Computed values

At the r2SCAN-L level, WMoAuAl₅ (space group Pmm2, orthorhombic) shows an enthalpy of formation of -0.26 eV per atom.

According to SCAN+rVV10, Hg3SeTe2 (space group Cc) (remark: doubtful: it includes the strain energy of another functional's geometry) has an enthalpy of formation of -0.14 eV per atom.

At the PET-OMat-S (machine-learned potential) level, TiZrTaSe₆ (space group P3m1, trigonal) (remark: doubtful: it includes the strain energy of another functional's geometry) shows an enthalpy of formation of -1.05 eV per atom.

At the DFT (LDA) level, Ba₆ZrO₈ (space group Fm3̄m, cubic) shows an enthalpy of formation of -3.03 eV per atom.

According to SG4, Cu2ZnGeTe4 (space group Ama2) has an enthalpy of formation of -0.11 eV per atom.

According to DFT (r2SCAN), Y₂TaMoCSi₂ (space group Cm, monoclinic) has an enthalpy of formation of -0.70 eV per atom.

According to DFT-PBEsol, Mn₃Pb (space group Pm3̄m, cubic) (remark: not the ground state) has an enthalpy of formation of 0.51 eV per atom.

According to DFT-PBEsol, Ag₃NpO₄ (space group Fmmm, orthorhombic) has an enthalpy of formation of -1.16 eV per atom.